alumina (Al2O3) (R3m, rhombohedral), (11-20) surface plane, 9.1 Å thick film / rigid-ion Morse (force field) / E_surf 2.5 J/m2; vs expt.: Al2O3 (phase not stated): mean surface energy 0.905 J/m² (polycrystal)
rock-salt scandium nitride (Fm-3m, cubic), (001) surface plane, 6.7 Å thick film / PBEsol / E_surf 1.4 J/m2